Mg4ZnCdO6 [C2/m, No. 12] by DFT-PBEsol -> longitudinal wave velocity of the polycrystalline aggregate 7.262 km s⁻¹, polycrystalline transverse sound velocity 4.063 km s⁻¹, Θ_D (elastic) 624.0 K
Al2GaB2P5 [Cm] by SevenNet-0 (machine-learned potential) -> longitudinal wave velocity of the polycrystalline aggregate 6.947 km s⁻¹, polycrystalline transverse sound velocity 3.539 km s⁻¹, Θ_D (elastic) 461.5 K
Mg8NiRh3 [C2/m, No. 12] by DFT-PBEsol -> longitudinal wave velocity of the polycrystalline aggregate 5.162 km s⁻¹, polycrystalline transverse sound velocity 3.058 km s⁻¹, Θ_D (elastic) 393.9 K
Sr4Au4InAg3 [P1, No. 1] by DFT-PBEsol -> longitudinal wave velocity of the polycrystalline aggregate 3.078 km s⁻¹, polycrystalline transverse sound velocity 1.467 km s⁻¹, Θ_D (elastic) 169.1 K
Ga3BP4 [Amm2] by DFT-PBEsol -> longitudinal wave velocity of the polycrystalline aggregate 6.709 km s⁻¹, polycrystalline transverse sound velocity 3.964 km s⁻¹, Θ_D (elastic) 500.9 K
LiTaRuGe [F-43m, No. 216] by PET-MAD-S 1.6+D3(BJ) (machine-learned potential) -> longitudinal wave velocity of the polycrystalline aggregate 5.205 km s⁻¹, polycrystalline transverse sound velocity 2.679 km s⁻¹, Θ_D (elastic) 371.7 K
CaGa3 [Pm-3m] by PET-OMat-S (machine-learned potential) -> longitudinal wave velocity of the polycrystalline aggregate 3.775 km s⁻¹, polycrystalline transverse sound velocity 2.219 km s⁻¹, Θ_D (elastic) 266.9 K
Ta3W6Nb2Mo [Immm, No. 71] by DFT-PBEsol -> longitudinal wave velocity of the polycrystalline aggregate 4.978 km s⁻¹, polycrystalline transverse sound velocity 2.521 km s⁻¹, Θ_D (elastic) 331.9 K
WTaMo4 [Cmmm] by DFT-PBEsol -> longitudinal wave velocity of the polycrystalline aggregate 5.807 km s⁻¹, polycrystalline transverse sound velocity 3.082 km s⁻¹, Θ_D (elastic) 409.5 K
TaNb3Ga4 [Cm] by DFT-PBEsol -> longitudinal wave velocity of the polycrystalline aggregate 5.444 km s⁻¹, polycrystalline transverse sound velocity 2.912 km s⁻¹, Θ_D (elastic) 383.4 K
NaCl-type YSb by PET-OMAD-S (machine-learned potential) -> longitudinal wave velocity of the polycrystalline aggregate 4.311 km s⁻¹, polycrystalline transverse sound velocity 2.408 km s⁻¹, Θ_D (elastic) 261.1 K
ordered ZnTe0.25Se0.75 [P-43m, No. 215] by DFT-PBEsol -> longitudinal wave velocity of the polycrystalline aggregate 4.206 km s⁻¹, polycrystalline transverse sound velocity 2.232 km s⁻¹, Θ_D (elastic) 258.5 K